At the r2SCAN level, the (212) surface of Cu2PtGa (P4/mmm) shows a work function of 4.7 eV. At the r2SCAN level, zircon-type ScVO₄ (I4₁/amd) shows a density of 3.78 g/cm³, an energy above competing phases of -55 meV/atom and a cohesive energy of 6.48 eV/atom. When it is measured, the density is 3600 kg/m³, or 3.6 g/cm³.